Computed values

- tetragonal CuAgF4 (space group No. 140): r2SCAN band-gap shift per unit pressure -28.9 meV/GPa, calculated volume deformation potential of the band gap aV 1.85 eV, calculated volume deformation potential of the minimum direct band gap 1.94 eV, K 64.2 GPa
- cubic Ga8SbAs7 (space group No. 216): r2SCAN band-gap shift per unit pressure 91.2 meV/GPa, calculated volume deformation potential of the band gap aV -6.31 eV, K 69.2 GPa
- monoclinic TiAgF5 (space group No. 15): r2SCAN band-gap shift per unit pressure -50.8 meV/GPa, calculated volume deformation potential of the band gap aV 0.92 eV, calculated volume deformation potential of the minimum direct band gap 0.92 eV, K 18.1 GPa
- In2(N2H6)F8·2H2O (space group P-1): r2SCAN+rVV10 band-gap shift per unit pressure 40.7 meV/GPa, calculated volume deformation potential of the band gap aV -1.93 eV, calculated volume deformation potential of the minimum direct band gap -2.24 eV, K 47.4 GPa
- monoclinic CrCuAgF6 (space group No. 15): r2SCAN+U band-gap shift per unit pressure -64.6 meV/GPa, calculated volume deformation potential of the band gap aV 2.87 eV, calculated volume deformation potential of the minimum direct band gap 2.86 eV, relative change in magnetic moment per unit volumetric strain, (dM/M)/(dV/V) 0.07, K 44.5 GPa
- orthorhombic AlMgLa3SrO8 (space group No. 38): r2SCAN band-gap shift per unit pressure -8.3 meV/GPa, calculated volume deformation potential of the band gap aV 1.28 eV, calculated volume deformation potential of the minimum direct band gap 0.59 eV, K 153 GPa
- wurtzite-stannite Cu2ZnGeS4 (space group Pmn21): r2SCAN band-gap shift per unit pressure 52.7 meV/GPa, calculated volume deformation potential of the band gap aV -4.33 eV, calculated volume deformation potential of the minimum direct band gap -4.33 eV, K 82.1 GPa
- Ca2AgScSe4 (space group P2/m): r2SCAN band-gap shift per unit pressure -39.8 meV/GPa, calculated volume deformation potential of the band gap aV 2.42 eV, calculated volume deformation potential of the minimum direct band gap 1.27 eV, K 60.9 GPa
- CuPtGaO4 (space group Imma): r2SCAN band-gap shift per unit pressure 5.7 meV/GPa, calculated volume deformation potential of the band gap aV -0.99 eV, calculated volume deformation potential of the minimum direct band gap -1.59 eV, K 173 GPa
- monoclinic AlH2P3O10 (space group No. 14): r2SCAN band-gap shift per unit pressure 76.4 meV/GPa, calculated volume deformation potential of the band gap aV -3.03 eV, calculated volume deformation potential of the minimum direct band gap -3.03 eV, K 39.7 GPa
- cubic MoAg2O4 (space group No. 227): r2SCAN band-gap shift per unit pressure 3.2 meV/GPa, calculated volume deformation potential of the band gap aV -0.27 eV, calculated volume deformation potential of the minimum direct band gap -0.27 eV, K 84.5 GPa
- cubic In2MgS4 (space group No. 227): r2SCAN band-gap shift per unit pressure 3.7 meV/GPa, calculated volume deformation potential of the band gap aV -0.27 eV, calculated volume deformation potential of the minimum direct band gap -0.27 eV, K 72.5 GPa
- orthorhombic ScTeO3F (space group No. 52): r2SCAN band-gap shift per unit pressure -87.3 meV/GPa, calculated volume deformation potential of the band gap aV 4.78 eV, calculated volume deformation potential of the minimum direct band gap 3.33 eV, K 54.8 GPa
- hexagonal ScYO3 (space group No. 185): r2SCAN band-gap shift per unit pressure 7.4 meV/GPa, calculated volume deformation potential of the band gap aV -1.20 eV, calculated volume deformation potential of the minimum direct band gap -1.20 eV, K 162 GPa
- rhombohedral BaPbB2O6 (space group No. 148): r2SCAN band-gap shift per unit pressure 67.8 meV/GPa, calculated volume deformation potential of the band gap aV -6.21 eV, calculated volume deformation potential of the minimum direct band gap -5.84 eV, K 91.6 GPa
- perovskite TcCaO3: r2SCAN band-gap shift per unit pressure -0.1 meV/GPa, calculated volume deformation potential of the band gap aV 0.01 eV, calculated volume deformation potential of the minimum direct band gap 0.17 eV, relative change in magnetic moment per unit volumetric strain, (dM/M)/(dV/V) 0.45, K 190 GPa
- monoclinic VZrSi2O7 (space group No. 5): r2SCAN+U band-gap shift per unit pressure -29.1 meV/GPa, calculated volume deformation potential of the band gap aV 4.53 eV, calculated volume deformation potential of the minimum direct band gap 4.61 eV, relative change in magnetic moment per unit volumetric strain, (dM/M)/(dV/V) 0.07, K 156 GPa
- triclinic Ti3TeO8 (space group No. 1): r2SCAN band-gap shift per unit pressure -15.4 meV/GPa, calculated volume deformation potential of the band gap aV 0.12 eV, calculated volume deformation potential of the minimum direct band gap -0.21 eV, K 7.5 GPa
- Yb(SeO3)Cl (space group Pnma): r2SCAN band-gap shift per unit pressure 16.5 meV/GPa, calculated volume deformation potential of the band gap aV -0.62 eV, calculated volume deformation potential of the minimum direct band gap -0.63 eV, relative change in magnetic moment per unit volumetric strain, (dM/M)/(dV/V) -0.02, K 37.5 GPa
- orthorhombic ZnAsF7 (space group No. 74): r2SCAN band-gap shift per unit pressure -82.4 meV/GPa, calculated volume deformation potential of the band gap aV 0.74 eV, calculated volume deformation potential of the minimum direct band gap 0.74 eV, K 9.0 GPa
- triclinic PdYF5 (space group No. 2): r2SCAN band-gap shift per unit pressure -38.7 meV/GPa, calculated volume deformation potential of the band gap aV 0.72 eV, calculated volume deformation potential of the minimum direct band gap 0.22 eV, K 18.7 GPa
- tetragonal SbCl3F2 (space group No. 82): r2SCAN+rVV10 band-gap shift per unit pressure -57.5 meV/GPa, calculated volume deformation potential of the band gap aV 0.64 eV, calculated volume deformation potential of the minimum direct band gap 0.46 eV, K 11.1 GPa
- orthorhombic Cr2FeO4 (space group No. 63): r2SCAN+U band-gap shift per unit pressure 1.6 meV/GPa, calculated volume deformation potential of the band gap aV -0.33 eV, calculated volume deformation potential of the minimum direct band gap -0.48 eV, relative change in magnetic moment per unit volumetric strain, (dM/M)/(dV/V) 0.12, K 210 GPa; vs experimental value: Cr2FeO4 (phase not stated): bulk modulus = 203.3 GPa (293 K, cubic, from single-crystal elastic constants)
- BaLaCuRuO6 (space group P1): r2SCAN band-gap shift per unit pressure -13.3 meV/GPa, calculated volume deformation potential of the band gap aV 1.92 eV, calculated volume deformation potential of the minimum direct band gap 1.75 eV, relative change in magnetic moment per unit volumetric strain, (dM/M)/(dV/V) 0.09, K 144 GPa